Computed values

An O atom (bonded to 1 Ga and 2 Zn; 3.54 Å from the defect) at an O vacancy holding one H (charge -1; as H on metal; the missing O was bonded to 2 Ga and 1 Zn; nearest metals Ga at 1.7 Å, Ga at 2.0 Å, Zn at 2.2 Å, Ga at 3.6 Å and Ga at 3.6 Å) in amorphous Ga-Zn oxide (Ga:Zn = 1:1) was studied in HSE06 on r2SCAN geometries (remark: such values missed their lab check; a learned potential made the glass; metals trap two of the electrons), where its ¹⁷O NMR quadrupolar coupling parameter C_Q equals 4.92 MHz.
Within r2SCAN on r2SCAN+rVV10 geometries, Ti-doped 2H-MoTe₂ (P63/mmc) with 4.17% of Mo sites substituted (5.4×10²⁰ cm⁻³) (bulk van der Waals crystal, ordered neutral dopants, lattice fixed at undoped-host r2SCAN+rVV10 values, mm2 (C2v) site, without spin-orbit coupling) (remark: not checked against measurements; another form is close in energy, and other methods may prefer it; its carriers are neither clearly free nor bound) is found to have a total magnetization per dopant atom of 1.98 μB, a magnetic moment of the titanium atom of 0.18 μB and a spin moment on the atoms adjacent to Ti of -0.04 μB.
Nb/NiAl(110) (single adatom, bare surface) was studied in transition-state theory on RPBE with r2SCAN+rVV10's prefactor (remark: the same calculation in r2SCAN+rVV10 missed its lab check on barriers), where its single-path hopping rate in the second most favorable direction at 25 °C equals 4.4 s⁻¹, its single-path hopping rate in the second most favorable direction at 100 °C equals 1200 s⁻¹, its single-path hopping rate in the second most favorable direction at 250 °C equals 700000 s⁻¹ and its single-path hopping rate in the second most favorable direction at 400 °C equals 2.4e+07 s⁻¹.
Within r2SCAN molecular dynamics, a recoiling Ga atom in InGaAs2 (CuAu-ordered zinc blende structure, bonded to 4 As, 144-atom cell at 0 K, kicked about 3° off [100], 51° from pointing at a bonded neighbour, on a line that passes 1.9 Å from the As atom 4.5 Å ahead, one trajectory after a recoil of 17.2 eV) is found to have a recoil atom kinetic energy after 6.22 fs of 16.46 eV, a recoil atom kinetic energy after 7.89 fs of 16.05 eV, a recoil atom kinetic energy after 11.29 fs of 15.07 eV, a recoil atom kinetic energy after 18.45 fs of 13.11 eV, a recoil atom kinetic energy after 26.06 fs of 12.05 eV and a recoil atom kinetic energy after 39.85 fs of 11.47 eV.
Within HISS, a Se vacancy with added 2 H near the interface of amorphous Al2O3 on monolayer WSe2 (1.6 Å into the monolayer WSe2 from interface 1) (remark: one site in one model; includes a wider rearrangement of the stack; the same calculation in HSE06 missed its lab check) is found to have an E_t − E_V (+2/+1, ML WSe₂) of 0.27 eV, an E_t − E_V (+1/0, ML WSe₂) of 1.33 eV, an E_t − E_V (0/-1, ML WSe₂) of 1.10 eV, an E_t − E_V (0/-2, ML WSe₂) of 1.29 eV and an E_t − E_V (-1/-2, ML WSe₂) of 1.49 eV.
Within harmonic transition-state theory on rev-vdW-DF2, the reaction SiH₃CH₃* → SiH₂CH₃* + H* on Si-terminated tetragonal MoSi₂(112) precovered with 4.0 PF₃ per nm² (1.24 nm² surface supercell) (remark: this method missed its lab check on clean surfaces' barriers; the layer has a lower arrangement that the search missed; the surface itself rearranges; counts from the reactant's rearranged layer; the top may be too high, as its layer is in a higher form than the reactant's; the search may have missed a lower arrangement of the layer; only an estimate, as no saddle converged) is found to have a log10 of the reactive sticking coefficient at 300 °C, neglecting site blocking by the layer of -7.3.
Within HSE06 ΔSCF on r2SCAN+rVV10 geometries, a surface O atom (bonded to 3 Hf, and to Ta of the adsorbate; 0.3 Å below the adsorbate-free surface's top heavy atom) beside the adsorbed product of the step Ta(NMe2)5 → Ta(NMe2)4* + NMe2* on clean (1̄11) face of HfO₂ in the monoclinic phase (coverage 0.76 × 10¹⁴ cm⁻²) (remark: its lab check passed, but had no case like this; the product may have lower forms) is found to have an O 1s binding energy (referenced to the vacuum level of the adsorbate-free surface, calibrated to one measured line) of 535.70 eV and an O 1s binding energy shift relative to the substrate peak of 0.21 eV.
Al on Ge's site next to F on O's site in alpha-quartz GeO2 (P3121) (in its lowest form at each charge) was studied in HSE06 hybrid DFT (remark: the supercell may bias an open shell's anisotropy; not checked against measurements), where its min eig(P_ij), elastic dipole tensor, q = +1, E_F − E_VBM = 0 (positive for expansion) equals -0.4 eV, its intermediate principal value of the elastic dipole tensor (positive = expansive) for charge state +1, Fermi level at the VBM equals 0.4 eV and its most positive principal value of the elastic dipole tensor for charge state +1, Fermi level pinned at the VBM (positive for an expansive defect) equals 1.8 eV.
Within HISS, a Ge3≡Ge• dangling bond near the GeO₂/Ge(001) interface (1.5 Å into the Ge from interface 2, total charge 0, reaction: Ge• + H2O → Ge-OH + H) (remark: one path at one site in one model; the end is hardly a minimum; the climb out of an intermediate well exceeds this barrier; more than one step, with one saddle converged; not checked against measurements) is found to have an E_TS − E_FS of 0.06 eV.
Within ωB97M-V/C-PCM//B3LYP-D4, the aqueous cleavage of the Si-H bond of Si(SiH3)3-H (a cluster model of silicon) by HF2⁻ (1 further explicit water, etchant at 1 mol/L, associative path) (remark: this method missed its lab check; rough, as its top isn't a saddle; with so few waters the barrier may be far off) is found to have a largest free energy barrier at 25 °C measured from the reactants or any preceding minimum of 93.8 kJ mol⁻¹ and a lg(k/s⁻¹) per bond from Eyring theory at 25 °C and c(etchant) = 1 mol/L of -3.6.
Within r2SCAN-D4//ωB97X-D3(BJ), an intermediate of the gas-phase ligand exchange WOF4 + Al(N(CH3)2)3 → WO(N(CH3)2)F3 + Al(N(CH3)2)2F (singlet, with both the old and the new bonds) (remark: not checked against measurements) is found to have a relative enthalpy at 298 K (vs. separated reactants) of -178.1 kJ mol⁻¹.
Within r2SCAN meta-GGA, an O atom (bonded to 4 In; 3.95 Å from the defect) at an O vacancy holding one H (charge -1; as H on metal; the missing O was bonded to 2 In and 2 Zn; nearest metals Zn at 2.1 Å, Zn at 2.2 Å, In at 2.5 Å, In at 2.5 Å and In at 3.2 Å) in amorphous In-Zn oxide (In:Zn = 2:1) (remark: such values missed their lab check; a learned potential made the glass; the structure isn't a minimum in HSE06; it may ionize in a larger cell; metals trap two of the electrons, and in HSE06 such forms are almost never as stable as charge +1; includes a lasting rearrangement of the glass) is found to have a ¹⁷O NMR quadrupolar coupling parameter C_Q of 3.82 MHz and a quadrupole asymmetry parameter η of 0.52.
Within HSE06 hybrid DFT, silicon substituting for aluminum together with added hydrogen near the amorphous Al₂O₃/amorphous InGaZnO₄ interface (distance from interface 1 into the amorphous Al₂O₃: 0.9 Å) (remark: one site in one model; the passivant doesn't stay bonded at the defect; this method missed its lab check) is found to have an A_iso(1H) of the atom with the highest spin population, q = +1 of 1300.9 MHz.
The Al–As complex (Al_Si–As_Si) in alpha-quartz SiO₂ (total magnetic moment 1 μB for q = +1 and 0 μB for q = 0) was studied in DD-r2SCAN, where its generalized coordinate change ΔQ, charge states +1/0 equals 2.16 amu^½ Å and its largest atom displacement on changing charge state, +1/0 equals 0.17 Å.
Within G0W0@ωB97X-D3(BJ)//ωB97X-D3(BJ), gaseous Ta(NEtMe)3 (name: tris(ethylmethylamido)tantalum) (remark: not checked against measurements) is found to have a vertical ionization energy from occupied level 1 (counted from the HOMO, degenerate levels as one) of 4.9 eV, a vertical ionization energy from occupied level 2 (counted from the HOMO, degenerate levels as one) of 8.1 eV, a vertical ionization energy from occupied level 3 (counted from the HOMO, degenerate levels as one) of 8.6 eV, a vertical ionization energy from occupied level 4 (counted from the HOMO, degenerate levels as one) of 11.2 eV, a vertical ionization energy from occupied level 5 (counted from the HOMO, degenerate levels as one) of 11.6 eV and a vertical ionization energy from occupied level 6 (counted from the HOMO, degenerate levels as one) of 12.5 eV.
Within transition-state theory on r2SCAN on r2SCAN+rVV10 geometries, one Ar atom in amorphous-phase TiSi₂O₆ (remark: not checked against measurements; a learned potential made the glass; uncertain by an order of magnitude or more; a real film may be far more permeable) is found to have a log₁₀[P/(mol m⁻¹ s⁻¹ Pa⁻¹)] for the dilute gas at 25 °C, 5-cell median of -41.0, a log₁₀[P/(mol m⁻¹ s⁻¹ Pa⁻¹)] for the dilute gas at 200 °C, 5-cell median of -31.1, a log₁₀[P/(mol m⁻¹ s⁻¹ Pa⁻¹)] for the dilute gas at 400 °C, 5-cell median of -26.1 and a log₁₀[P/(mol m⁻¹ s⁻¹ Pa⁻¹)] for the dilute gas at 900 °C, 5-cell median of -21.0.